Relaxed structures from a DFT study of Mg on Si's site at the C core of the 30° Shockley partial in SiC (F-43m)

They can include metastable forms and reference structures, such as a clean host or a free molecule. Learned potentials proposed many of the starting structures, and made any amorphous part.

The defect in the dipole's cell (C288MgSi287, charge +2), relaxed in r2SCAN:
576
Lattice="16.4965 -15.1155 0.7512 15.6266 15.1155 -0.6638 0 0 12.3218" pbc="T T T"
C 9.606 7.23 -0.283
C 13.214 4.702 -0.153
Si 20.333 5.35 -0.157
C 20.319 7.223 -0.165
Si 11.401 7.852 -0.201
Si 22.089 7.853 -0.219
C 11.419 9.755 -0.182
C 16.851 2.195 -0.054
Si 18.607 2.832 -0.071
C 18.57 4.713 -0.119
Si 14.995 5.331 -0.125
C 14.982 7.221 -0.137
Si 16.762 7.848 -0.127
C 16.768 9.735 -0.103
Si 13.218 10.369 -0.117
Si 18.545 10.361 -0.115
C 18.564 12.246 -0.061
C 13.26 12.266 -0.052
Si 11.617 0.269 0.019
Si 16.934 0.31 0.034
Si 15.064 12.896 -0.024
Si 20.624 -2.197 0.192
C 9.976 -0.477 0.206
C 22.518 -5.334 0.317
C 24.316 -2.766 0.344
Si 10.001 -2.293 0.266
Si 8.256 -4.837 0.392
Si 24.311 -4.697 0.39
C 8.281 -3.029 0.416
C 6.462 -5.404 0.467
Si 4.7 -2.234 0.573
Si 26.143 -2.184 0.637
C 4.7 -0.332 0.702
C 31.667 -0.321 0.832
Si 3.02 0.326 0.757
C 26.282 -0.279 0.914
Si 29.92 0.323 0.881
C 3.227 2.214 0.912
Si 5.053 2.822 0.976
Si 26.522 2.908 1.138
C 5.094 4.714 1.052
C 26.545 4.768 1.171
Si 6.901 5.317 1.175
Si 8.706 7.865 1.233
C 8.763 2.112 1.277
C 24.748 2.352 1.264
C 10.514 4.688 1.311
Si 22.988 5.393 1.3
C 22.984 7.25 1.305
C 7.306 -0.548 1.361
Si 10.547 2.787 1.356
Si 21.256 2.854 1.422
C 15.899 4.707 1.425
C 21.233 4.73 1.376
Si 12.304 5.323 1.369
Si 17.67 5.338 1.42
C 12.298 7.221 1.354
C 17.654 7.22 1.41
Si 14.087 7.846 1.399
Si 19.427 7.848 1.387
C 14.101 9.74 1.424
C 19.425 9.726 1.408
Si 15.889 10.366 1.446
C 23.086 -0.309 1.528
C 14.171 2.189 1.461
C 19.511 2.204 1.477
Si 15.941 2.822 1.471
C 15.926 12.258 1.506
Si 17.714 12.893 1.504
C 12.524 -0.335 1.607
C 17.845 -0.32 1.591
Si 8.984 0.223 1.563
Si 14.274 0.305 1.575
Si 19.588 0.321 1.572
Si 24.718 0.535 1.588
C 14.395 -12.902 1.683
Si 16.186 -12.269 1.666
C 16.23 -10.382 1.727
Si 18.019 -9.754 1.738
Si 16.221 -4.721 1.738
C 16.176 -2.836 1.688
Si 12.611 -2.219 1.709
Si 17.94 -2.206 1.687
Si 12.695 -9.733 1.78
C 12.693 -7.86 1.8
C 18.032 -7.864 1.762
Si 14.468 -7.231 1.766
Si 19.819 -7.24 1.796
C 14.449 -5.35 1.754
C 19.811 -5.347 1.779
Si 10.898 -4.756 1.834
Si 21.595 -4.718 1.829
C 10.871 -2.895 1.809
C 21.557 -2.823 1.77
Si 23.33 -2.17 1.801
C 23.413 -7.884 1.91
Si 9.139 -7.255 1.909
C 9.131 -5.399 1.93
Si 7.358 -2.346 1.906
C 25.218 -5.332 1.961
Si 5.571 -4.774 2.024
Si 27.024 -4.732 2.1
C 5.58 -2.905 2.062
C 27.061 -2.829 2.169
Si 28.883 -2.219 2.249
Si 5.757 0.27 2.172
C 2.17 -0.327 2.287
Si 0.431 0.317 2.324
C 29.023 -0.321 2.396
Si 27.302 0.335 2.48
C 5.973 2.15 2.507
C 27.377 2.229 2.637
C 7.807 4.656 2.746
Si 25.664 5.391 2.737
Si 7.809 2.732 2.751
Si 23.885 2.958 2.835
C 23.878 4.801 2.824
Si 9.601 5.31 2.824
C 9.605 7.223 2.797
C 11.474 2.174 2.945
C 13.214 4.703 2.929
Si 20.336 5.354 2.923
C 14.983 7.222 2.944
C 20.322 7.229 2.916
Si 11.4 7.846 2.88
Si 22.093 7.865 2.863
C 11.418 9.748 2.899
C 16.855 2.197 3.026
C 22.165 2.228 2.958
Si 13.257 2.813 2.978
Si 18.611 2.834 3.009
C 18.573 4.715 2.962
Si 14.995 5.333 2.955
Si 16.764 7.85 2.954
C 16.773 9.739 2.977
Si 13.215 10.366 2.965
Si 18.554 10.365 2.965
C 13.257 12.262 3.033
C 18.592 12.257 3.017
C 15.198 -0.323 3.124
C 20.494 -0.31 3.139
Si 11.578 0.291 3.116
Si 16.946 0.312 3.115
Si 22.219 0.341 3.071
Si 15.058 12.895 3.06
C 17.053 -12.904 3.196
Si 13.534 -12.259 3.245
Si 18.852 -12.272 3.211
C 13.52 -2.846 3.247
Si 15.276 -2.207 3.216
C 9.782 -0.359 3.216
C 13.568 -10.376 3.301
C 18.902 -10.382 3.279
Si 20.7 -9.763 3.332
Si 15.351 -9.746 3.278
C 15.357 -7.861 3.301
C 20.72 -7.864 3.349
Si 17.138 -7.234 3.299
C 17.123 -5.347 3.286
Si 13.559 -4.726 3.297
Si 18.902 -4.721 3.302
C 18.858 -2.832 3.251
Si 9.952 -2.235 3.326
Si 20.627 -2.198 3.271
C 10.036 -7.871 3.421
Si 11.81 -7.24 3.358
Si 22.514 -7.242 3.423
C 11.796 -5.372 3.355
C 22.521 -5.328 3.394
C 24.33 -2.747 3.414
C 6.457 -5.381 3.549
Si 8.224 -4.751 3.475
Si 24.315 -4.686 3.464
C 8.189 -2.845 3.492
Si 4.758 -2.247 3.647
Si 26.179 -2.194 3.71
C 4.914 -0.353 3.749
Si 3.127 0.305 3.821
C 31.651 -0.324 3.925
C 26.424 -0.316 4.013
Si 29.917 0.321 3.969
Si 24.784 0.532 3.972
C 3.25 2.2 3.986
Si 5.065 2.812 4.046
C 5.099 4.711 4.123
Si 26.547 2.914 4.214
Si 6.903 5.315 4.247
C 24.788 2.346 4.349
C 26.555 4.773 4.253
Si 8.705 7.865 4.31
C 8.743 2.124 4.387
Si 10.547 2.791 4.449
C 10.514 4.69 4.396
Si 22.991 5.397 4.381
C 12.299 7.222 4.435
C 22.986 7.255 4.388
C 14.183 2.194 4.54
Si 21.261 2.859 4.494
C 15.903 4.711 4.505
C 21.236 4.733 4.456
Si 12.306 5.325 4.452
Si 17.673 5.341 4.5
C 17.656 7.223 4.49
Si 14.089 7.847 4.48
Si 19.429 7.852 4.467
C 14.103 9.741 4.505
C 19.428 9.729 4.491
Si 15.891 10.367 4.526
C 23.216 -0.268 4.644
Si 14.288 0.308 4.636
C 19.518 2.207 4.558
Si 15.949 2.826 4.55
C 15.93 12.259 4.584
Si 17.719 12.895 4.578
Si 16.183 -12.266 4.747
C 12.539 -0.332 4.65
C 17.857 -0.317 4.678
Si 19.6 0.325 4.657
C 14.395 -12.901 4.764
C 16.229 -10.379 4.808
Si 18.017 -9.748 4.819
C 18.032 -7.858 4.842
Si 14.473 -7.23 4.848
C 14.454 -5.349 4.838
Si 16.226 -4.719 4.82
C 10.866 -2.866 4.846
C 16.183 -2.834 4.771
C 21.578 -2.807 4.847
Si 12.617 -2.215 4.772
Si 17.947 -2.203 4.77
Si 8.923 0.26 4.801
Si 12.702 -9.73 4.861
C 12.699 -7.858 4.885
Si 19.82 -7.234 4.876
C 19.817 -5.339 4.859
Si 10.897 -4.742 4.893
Si 21.603 -4.707 4.906
Si 23.363 -2.154 4.882
C 23.413 -7.885 4.985
Si 9.14 -7.249 4.969
C 9.132 -5.389 4.975
C 25.217 -5.33 5.039
Si 5.574 -4.77 5.115
Si 7.339 -2.3 5.126
Si 27.025 -4.739 5.182
C 5.577 -2.903 5.169
C 27.064 -2.841 5.256
Si 28.885 -2.218 5.336
C 2.19 -0.324 5.335
Si 0.444 0.317 5.385
Si 5.712 0.293 5.383
C 29.023 -0.32 5.497
Si 27.301 0.344 5.542
C 5.949 2.181 5.598
C 7.336 -0.487 5.681
C 27.39 2.23 5.717
Si 7.795 2.766 5.843
C 7.802 4.68 5.824
Si 25.665 5.399 5.812
Si 23.893 2.929 5.886
C 23.889 4.781 5.903
Si 9.601 5.321 5.905
C 9.606 7.231 5.877
Si 22.093 7.863 5.944
C 11.503 2.187 6.023
C 22.169 2.24 6.037
C 13.223 4.713 6.009
C 18.575 4.717 6.042
Si 15.002 5.339 6.036
Si 20.337 5.355 6.002
C 14.986 7.226 6.025
C 20.324 7.229 5.997
Si 11.403 7.85 5.962
Si 16.766 7.852 6.034
C 11.421 9.75 5.982
Si 13.219 10.367 6.047
Si 18.55 10.365 6.045
Si 22.261 0.373 6.128
C 16.859 2.2 6.106
Si 13.274 2.826 6.058
Si 18.614 2.837 6.088
C 16.772 9.739 6.058
C 18.57 12.249 6.099
C 13.263 12.264 6.117
Si 15.068 12.896 6.143
C 9.982 -0.362 6.234
C 15.197 -0.319 6.2
C 20.537 -0.304 6.22
Si 11.678 0.303 6.179
Si 16.949 0.315 6.194
C 17.057 -12.904 6.271
Si 13.544 -12.258 6.326
Si 18.856 -12.273 6.285
C 13.515 -2.839 6.323
C 18.87 -2.826 6.332
Si 15.276 -2.203 6.295
Si 20.643 -2.195 6.35
C 13.573 -10.376 6.383
C 18.903 -10.382 6.354
Si 20.701 -9.763 6.406
Si 15.355 -9.745 6.36
C 15.361 -7.86 6.383
C 20.72 -7.863 6.427
Si 11.806 -7.23 6.435
Si 17.141 -7.231 6.381
C 11.786 -5.355 6.429
C 17.129 -5.343 6.368
Si 13.557 -4.72 6.376
Si 18.908 -4.717 6.383
Si 9.997 -2.249 6.394
C 10.028 -7.851 6.501
Si 22.513 -7.239 6.497
C 22.519 -5.327 6.472
Si 8.257 -4.81 6.545
Si 24.312 -4.694 6.543
C 8.279 -2.989 6.548
C 24.324 -2.758 6.499
C 6.468 -5.391 6.629
Si 4.709 -2.23 6.726
Si 26.156 -2.21 6.776
C 4.735 -0.334 6.841
Si 3.047 0.322 6.913
C 26.324 -0.303 7.026
C 31.675 -0.322 7.009
Si 29.929 0.321 7.047
C 3.231 2.214 7.071
Si 5.053 2.829 7.127
C 5.093 4.723 7.206
Si 26.557 2.911 7.279
C 26.551 4.766 7.327
Si 6.897 5.34 7.321
C 7.374 -0.487 7.427
Si 24.766 0.518 7.355
C 8.782 2.167 7.433
C 24.782 2.311 7.424
Si 8.705 7.871 7.39
Si 10.569 2.817 7.519
C 10.526 4.709 7.472
C 21.238 4.735 7.537
Si 12.314 5.337 7.532
Si 22.995 5.39 7.458
C 12.304 7.23 7.517
C 22.989 7.252 7.469
Si 19.432 7.857 7.547
C 14.19 2.2 7.623
C 19.519 2.208 7.637
Si 15.953 2.831 7.632
Si 21.259 2.862 7.575
C 15.906 4.715 7.585
Si 17.676 5.345 7.58
C 17.66 7.228 7.57
Si 14.093 7.852 7.561
C 14.106 9.745 7.587
C 19.435 9.736 7.568
Si 15.894 10.37 7.608
C 12.57 -0.324 7.74
Si 9.013 0.296 7.68
Si 14.306 0.315 7.726
Si 19.61 0.327 7.735
C 15.934 12.261 7.671
Si 17.725 12.896 7.666
C 14.401 -12.902 7.848
Si 16.19 -12.269 7.829
C 16.184 -2.831 7.849
Si 17.95 -2.202 7.849
C 17.862 -0.315 7.754
C 23.208 -0.281 7.767
C 16.232 -10.38 7.89
Si 18.021 -9.752 7.9
Si 12.702 -9.73 7.937
C 18.034 -7.861 7.924
Si 14.472 -7.229 7.926
C 14.453 -5.347 7.915
C 19.817 -5.34 7.941
Si 16.226 -4.717 7.899
C 10.873 -2.858 7.938
C 21.578 -2.81 7.932
Si 12.626 -2.208 7.861
C 12.696 -7.858 7.96
Si 19.822 -7.236 7.957
Si 10.898 -4.737 7.984
Si 21.602 -4.713 7.988
Si 7.367 -2.283 8.023
Si 23.363 -2.185 7.978
C 23.409 -7.868 8.061
Si 9.139 -7.24 8.068
C 9.129 -5.372 8.088
C 25.216 -5.327 8.12
Si 5.581 -4.756 8.182
C 5.599 -2.884 8.217
Si 27.022 -4.734 8.261
C 27.054 -2.826 8.33
Si 5.806 0.292 8.285
Si 28.877 -2.22 8.411
C 2.191 -0.324 8.448
Si 0.444 0.317 8.488
C 28.99 -0.318 8.559
Si 27.277 0.364 8.626
C 5.984 2.173 8.652
C 27.379 2.238 8.798
Si 7.811 2.803 8.891
C 7.799 4.713 8.878
Si 25.668 5.388 8.892
Si 23.872 2.924 8.99
C 23.891 4.769 8.981
Si 9.603 5.331 8.981
C 9.608 7.239 8.956
Si 11.403 7.856 9.042
Si 22.096 7.874 9.022
C 11.496 2.196 9.099
C 22.157 2.234 9.12
Si 13.27 2.828 9.139
C 13.224 4.715 9.089
C 18.575 4.719 9.122
Si 15.002 5.34 9.116
Si 20.337 5.359 9.083
C 14.989 7.228 9.105
C 20.326 7.236 9.077
Si 16.769 7.855 9.114
C 16.78 9.744 9.138
C 11.418 9.759 9.062
Si 13.217 10.371 9.127
Si 18.562 10.371 9.125
C 9.942 -0.375 9.155
Si 11.642 0.315 9.246
Si 22.237 0.37 9.249
C 16.857 2.2 9.186
Si 18.612 2.838 9.169
C 13.254 12.268 9.194
C 18.608 12.264 9.179
Si 15.057 12.897 9.221
C 15.199 -0.319 9.286
C 20.522 -0.308 9.303
Si 16.948 0.315 9.275
C 17.057 -12.904 9.359
Si 13.543 -12.255 9.406
Si 18.856 -12.273 9.37
C 18.904 -10.382 9.44
Si 15.353 -9.744 9.44
C 17.126 -5.344 9.448
C 13.52 -2.842 9.404
C 18.865 -2.828 9.413
Si 15.278 -2.204 9.376
Si 20.637 -2.2 9.435
C 13.569 -10.374 9.463
Si 20.701 -9.761 9.491
C 15.358 -7.86 9.462
C 20.72 -7.863 9.51
Si 11.808 -7.236 9.513
Si 17.14 -7.232 9.461
C 11.792 -5.363 9.507
Si 13.559 -4.723 9.455
Si 18.905 -4.719 9.465
Si 9.97 -2.211 9.483
C 10.035 -7.87 9.576
Si 22.513 -7.241 9.582
C 22.518 -5.33 9.557
Si 8.225 -4.721 9.637
Si 24.311 -4.7 9.63
C 24.318 -2.766 9.587
C 6.462 -5.366 9.709
C 8.19 -2.777 9.65
Si 4.781 -2.237 9.804
Si 26.147 -2.209 9.863
C 4.971 -0.342 9.905
Si 3.151 0.307 9.978
C 26.295 -0.297 10.105
C 31.64 -0.322 10.082
Si 29.899 0.325 10.128
C 3.259 2.201 10.146
Si 5.072 2.818 10.196
C 5.103 4.713 10.283
Si 26.548 2.912 10.374
C 26.547 4.766 10.412
Si 6.906 5.325 10.404
Si 24.751 0.52 10.527
C 8.713 2.3 10.455
C 24.771 2.313 10.517
Si 22.989 5.389 10.539
C 22.986 7.25 10.54
Si 8.707 7.868 10.473
Si 10.527 2.801 10.585
C 10.522 4.709 10.55
C 21.233 4.732 10.615
Si 12.309 5.333 10.61
C 12.303 7.229 10.595
Si 14.091 7.851 10.64
Si 19.429 7.851 10.629
C 14.179 2.193 10.701
C 19.509 2.206 10.716
Si 15.946 2.825 10.712
Si 21.249 2.86 10.665
C 15.902 4.71 10.666
Si 17.672 5.341 10.661
C 17.657 7.223 10.651
C 14.105 9.744 10.664
C 19.429 9.73 10.653
Si 15.893 10.369 10.686
C 15.933 12.261 10.742
Si 17.723 12.897 10.736
C 12.53 -0.332 10.814
C 17.845 -0.319 10.832
C 23.182 -0.286 10.842
Si 14.28 0.307 10.803
Si 19.588 0.323 10.818
C 14.39 -12.9 10.928
Si 16.184 -12.267 10.909
C 16.177 -2.835 10.931
Si 12.614 -2.216 10.933
Si 17.942 -2.205 10.93
Mg 8.843 0.24 10.888
C 16.228 -10.38 10.97
Si 12.699 -9.731 11.021
Si 18.018 -9.75 10.98
C 12.693 -7.859 11.043
C 18.032 -7.86 11.004
Si 14.47 -7.23 11.008
Si 19.821 -7.238 11.039
C 14.45 -5.349 10.997
C 19.814 -5.342 11.022
Si 16.222 -4.72 10.981
C 10.864 -2.87 11.004
C 21.571 -2.813 11.016
C 23.413 -7.879 11.148
Si 9.138 -7.25 11.126
C 9.129 -5.386 11.131
Si 10.896 -4.743 11.051
Si 21.599 -4.716 11.073
Si 23.354 -2.184 11.066
C 25.216 -5.33 11.203
Si 5.575 -4.772 11.278
Si 27.019 -4.728 11.344
C 5.578 -2.901 11.336
Si 7.354 -2.323 11.335
C 27.047 -2.817 11.415
Si 28.87 -2.216 11.493
C 2.193 -0.322 11.486
Si 0.443 0.318 11.537
C 28.974 -0.315 11.645
Si 5.682 0.321 11.578
Si 27.25 0.364 11.753
C 5.947 2.188 11.76
C 27.371 2.239 11.886
Si 7.795 2.759 11.977
C 7.8 4.683 11.99
Si 25.658 5.393 11.978
C 7.167 -0.599 12.133
Si 23.863 2.93 12.088
C 23.879 4.781 12.057
Si 9.602 5.318 12.064
C 11.468 2.164 12.173
C 22.147 2.227 12.196
Si 13.249 2.81 12.214
Si 22.213 0.35 12.331
C 17.058 -12.904 12.431
Si 18.859 -12.273 12.444
C 15.178 -0.323 12.368
C 20.489 -0.308 12.367
Si 13.535 -12.256 12.491
C 13.567 -10.375 12.544
C 18.905 -10.383 12.514
Si 15.351 -9.746 12.521
C 15.356 -7.862 12.543
Si 17.138 -7.235 12.541
C 17.123 -5.348 12.528
Si 13.55 -4.722 12.537
Si 18.901 -4.722 12.545
C 13.505 -2.841 12.487
C 18.857 -2.833 12.492
Si 15.266 -2.207 12.457
Si 20.704 -9.768 12.569
C 20.721 -7.869 12.59
Si 11.802 -7.233 12.595
C 11.781 -5.36 12.59
C 10.025 -7.857 12.657
Si 22.514 -7.246 12.665
